Computed values

amorphous In-Ga-Zn-O (In:Ga:Zn = 1:1:4), O atom (bonded to 1 Ga and 2 Zn; 2.89 Å from the defect) at interstitial H (charge +1; as a hydroxyl; nearest metals Ga at 2.5 Å, Zn at 2.5 Å, Zn at 2.6 Å, Zn at 2.7 Å and In at 2.8 Å)
functional: DFT-r2SCAN
remark: not checked against measurements; a learned potential made the glass; without the cell's charged background, about 0.2 eV higher per unit of positive charge; with the core hole its sign may differ
initial-state O 1s core-level shift (CLS) from the mean O binding energy in the defect-free film: -0.46 eV
change in the atom's initial-state O 1s binding energy on introducing the defect: -0.12 eV

InGaZnO$_{4}$ (amorphous), O atom (bonded to 2 Ga and 1 Zn; 2.83 Å from the defect) at an O vacancy holding one H (charge -1; as H on metal; the missing O was bonded to 1 In and 3 Ga; nearest metals Ga at 2.0 Å, Ga at 2.2 Å, Ga at 2.5 Å, In at 2.5 Å and In at 2.9 Å)
functional: DFT-r2SCAN
remark: not checked against measurements; a learned potential made the glass; metals trap two of the electrons, and in HSE06 such forms are almost never as stable as charge +1; without the cell's charged background, about 0.2 eV higher per unit of positive charge; with the core hole its sign may differ
initial-state O 1s core-level shift (CLS) from the mean O binding energy in the defect-free film: 0.15 eV
change in the atom's initial-state O 1s binding energy on introducing the defect: 0.16 eV

amorphous In-Ga-Zn-O (In:Ga:Zn = 1:3:6), O atom (bonded to 1 In, 1 Ga and 2 Zn; 2.54 Å from the defect) at interstitial H (charge -1; as H on metal; nearest metals Ga at 1.6 Å, Ga at 2.3 Å, Zn at 2.6 Å, Zn at 3.1 Å and Zn at 3.3 Å)
functional: DFT-r2SCAN
remark: not checked against measurements; a learned potential made the glass; usually not the lowest form at this charge; without the cell's charged background, about 0.2 eV higher per unit of positive charge; with the core hole its sign may differ
initial-state O 1s core-level shift (CLS) from the mean O binding energy in the defect-free film: 0.52 eV
change in the atom's initial-state O 1s binding energy on introducing the defect: -0.04 eV

amorphous In-Ga-Zn oxide (In:Ga:Zn = 5:1:6), O atom (bonded to 4 In; 2.74 Å from the defect) at interstitial H (charge -1; as H on metal; nearest metals Zn at 1.7 Å, In at 2.0 Å, In at 2.8 Å, In at 3.0 Å and Zn at 3.1 Å)
functional: DFT-r2SCAN
remark: not checked against measurements; a learned potential made the glass; usually not the lowest form at this charge; without the cell's charged background, about 0.2 eV higher per unit of positive charge; with the core hole its sign may differ
initial-state O 1s core-level shift (CLS) from the mean O binding energy in the defect-free film: 0.50 eV
change in the atom's initial-state O 1s binding energy on introducing the defect: -0.16 eV

Ga$_{2}$O$_{3}$ (amorphous), O atom (bonded to 3 Ga; 3.33 Å from the defect) at an O vacancy (charge +2; the missing O was bonded to 3 Ga; nearest metals Ga at 2.1 Å, Ga at 2.4 Å, Ga at 3.0 Å, Ga at 3.2 Å and Ga at 3.5 Å)
functional: DFT-r2SCAN
remark: not checked against measurements; a learned potential made the glass; the structure isn't a minimum in HSE06; includes a lasting rearrangement of the glass; without the cell's charged background, about 0.2 eV higher per unit of positive charge; with the core hole its sign may differ
initial-state O 1s core-level shift (CLS) from the mean O binding energy in the defect-free film: 0.19 eV
change in the atom's initial-state O 1s binding energy on introducing the defect: -0.02 eV

amorphous In-Ga-Zn-O (In:Ga:Zn = 1:1:2), O atom (bonded to 1 In, 1 Ga and 1 Zn; 2.42 Å from the defect) at an O vacancy (charge +2; the missing O was bonded to 1 In, 1 Ga and 2 Zn; nearest metals Zn at 2.4 Å, In at 2.5 Å, Zn at 2.7 Å, Zn at 2.9 Å and Ga at 3.0 Å)
functional: DFT-r2SCAN
remark: not checked against measurements; a learned potential made the glass; includes a lasting rearrangement of the glass; without the cell's charged background, about 0.2 eV higher per unit of positive charge; with the core hole its sign may differ
initial-state O 1s core-level shift (CLS) from the mean O binding energy in the defect-free film: -0.04 eV
change in the atom's initial-state O 1s binding energy on introducing the defect: 0.52 eV

amorphous In-Ga-Zn-O (In:Ga:Zn = 3:1:1), O atom (bonded to 3 In; 3.25 Å from the defect) at an O vacancy (charge 0; the missing O was bonded to 2 In and 1 Ga; nearest metals Ga at 1.6 Å, In at 1.9 Å, In at 2.6 Å, In at 3.5 Å and In at 3.7 Å)
functional: DFT-r2SCAN
remark: not checked against measurements; a learned potential made the glass; it may ionize in a larger cell; with the core hole its sign may differ
initial-state O 1s core-level shift (CLS) from the mean O binding energy in the defect-free film: 0.19 eV
change in the atom's initial-state O 1s binding energy on introducing the defect: 0.22 eV

amorphous In-Ga-Zn-O (In:Ga:Zn = 4:2:3), O atom (bonded to 2 In and 2 Zn; 3.72 Å from the defect) at interstitial H (charge -1; as a hydroxyl; nearest metals In at 2.4 Å, In at 2.5 Å, Ga at 2.9 Å, Ga at 2.9 Å and In at 3.1 Å)
functional: DFT-r2SCAN
remark: not checked against measurements; a learned potential made the glass; it may ionize in a larger cell; metals trap two of the electrons, and in HSE06 such forms are almost never as stable as charge +1; includes a lasting rearrangement of the glass; without the cell's charged background, about 0.2 eV higher per unit of positive charge; with the core hole its sign may differ
initial-state O 1s core-level shift (CLS) from the mean O binding energy in the defect-free film: -0.33 eV
change in the atom's initial-state O 1s binding energy on introducing the defect: -0.06 eV

amorphous In-Ga-Zn-O (In:Ga:Zn = 1:4:1), O atom (bonded to 2 Ga and 1 Zn; 2.45 Å from the defect) at an O vacancy (charge 0; the missing O was bonded to 3 Ga; nearest metals Ga at 1.4 Å, Ga at 1.6 Å, Ga at 2.1 Å, Ga at 2.8 Å and Ga at 3.4 Å)
functional: DFT-r2SCAN
remark: not checked against measurements; a learned potential made the glass; with the core hole its sign may differ
initial-state O 1s core-level shift (CLS) from the mean O binding energy in the defect-free film: -0.54 eV
change in the atom's initial-state O 1s binding energy on introducing the defect: 0.13 eV

amorphous In-Ga-Zn-O (In:Ga:Zn = 2:1:1), O atom (bonded to 2 In and 2 Ga; 2.57 Å from the defect) at an O vacancy holding one H (charge +1; as H on metal; the missing O was bonded to 2 Ga and 1 Zn; nearest metals Ga at 1.9 Å, Zn at 1.9 Å, Ga at 2.4 Å, Ga at 2.4 Å and Ga at 3.4 Å)
functional: DFT-r2SCAN
remark: not checked against measurements; a learned potential made the glass; without the cell's charged background, about 0.2 eV higher per unit of positive charge; with the core hole its sign may differ
initial-state O 1s core-level shift (CLS) from the mean O binding energy in the defect-free film: 0.56 eV
change in the atom's initial-state O 1s binding energy on introducing the defect: 0.30 eV

amorphous In-Ga-Zn oxide (In:Ga:Zn = 1:2:1), O atom (bonded to 2 Ga and 1 Zn; 2.74 Å from the defect) at an O vacancy (charge +2; the missing O was bonded to 2 In and 1 Ga; nearest metals Ga at 2.0 Å, In at 2.0 Å, In at 2.9 Å, In at 3.4 Å and Ga at 3.5 Å)
functional: DFT-r2SCAN
remark: not checked against measurements; a learned potential made the glass; includes a lasting rearrangement of the glass; without the cell's charged background, about 0.2 eV higher per unit of positive charge; with the core hole its sign may differ
initial-state O 1s core-level shift (CLS) from the mean O binding energy in the defect-free film: 0.48 eV
change in the atom's initial-state O 1s binding energy on introducing the defect: 0.32 eV

In$_{2}$O$_{3}$ (amorphous), O atom (bonded to 4 In; 2.90 Å from the defect) at an O vacancy holding one H (charge +1; as H on metal; the missing O was bonded to 3 In; nearest metals In at 2.2 Å, In at 2.2 Å, In at 2.3 Å, In at 3.8 Å and In at 3.8 Å)
functional: DFT-r2SCAN
remark: not checked against measurements; a learned potential made the glass; without the cell's charged background, about 0.2 eV higher per unit of positive charge; with the core hole its sign may differ
initial-state O 1s core-level shift (CLS) from the mean O binding energy in the defect-free film: 0.35 eV
change in the atom's initial-state O 1s binding energy on introducing the defect: 0.09 eV

amorphous In-Ga-Zn-O (In:Ga:Zn = 4:1:1), O atom (bonded to 4 In; 3.36 Å from the defect) at an O vacancy holding one H (charge +1; as H on metal; the missing O was bonded to 3 In and 1 Ga; nearest metals In at 2.2 Å, In at 2.2 Å, In at 2.3 Å, Ga at 2.4 Å and In at 3.1 Å)
functional: DFT-r2SCAN
remark: not checked against measurements; a learned potential made the glass; without the cell's charged background, about 0.2 eV higher per unit of positive charge; with the core hole its sign may differ
initial-state O 1s core-level shift (CLS) from the mean O binding energy in the defect-free film: -0.19 eV
change in the atom's initial-state O 1s binding energy on introducing the defect: 0.07 eV

amorphous In-Ga-Zn-O (In:Ga:Zn = 2:3:1), O atom (bonded to 1 In and 2 Ga; 2.55 Å from the defect) at interstitial H (charge -1; as a hydroxyl; nearest metals Ga at 2.4 Å, In at 2.6 Å, Ga at 2.6 Å, In at 3.0 Å and Zn at 3.1 Å)
functional: DFT-r2SCAN
remark: not checked against measurements; a learned potential made the glass; metals trap two of the electrons, and in HSE06 such forms are almost never as stable as charge +1; without the cell's charged background, about 0.2 eV higher per unit of positive charge; with the core hole its sign may differ
initial-state O 1s core-level shift (CLS) from the mean O binding energy in the defect-free film: -0.27 eV
change in the atom's initial-state O 1s binding energy on introducing the defect: -0.30 eV

amorphous Ga-Zn oxide (Ga:Zn = 1:5), O atom (bonded to 1 Ga and 2 Zn; 3.55 Å from the defect) at an O vacancy holding two H (charge 0; as two H on metals; the missing O was bonded to 2 Ga and 1 Zn; nearest metals Ga at 1.7 Å, Zn at 1.9 Å, Ga at 2.9 Å, Zn at 3.4 Å and Zn at 3.6 Å)
functional: DFT-r2SCAN
remark: not checked against measurements; a learned potential made the glass; includes a lasting rearrangement of the glass; with the core hole its sign may differ
initial-state O 1s core-level shift (CLS) from the mean O binding energy in the defect-free film: -0.68 eV
change in the atom's initial-state O 1s binding energy on introducing the defect: -0.18 eV

amorphous In-Zn oxide (In:Zn = 1:3), O atom (bonded to 1 In and 3 Zn; 3.05 Å from the defect) (the higher in shift of 2 such) at an O vacancy (charge 0; the missing O was bonded to 1 In and 3 Zn; nearest metals Zn at 1.4 Å, Zn at 1.8 Å, In at 2.0 Å, Zn at 2.5 Å and Zn at 3.1 Å)
functional: DFT-r2SCAN
remark: not checked against measurements; a learned potential made the glass; the structure isn't a minimum in HSE06; with the core hole its sign may differ
initial-state O 1s core-level shift (CLS) from the mean O binding energy in the defect-free film: 0.69 eV
change in the atom's initial-state O 1s binding energy on introducing the defect: 0.27 eV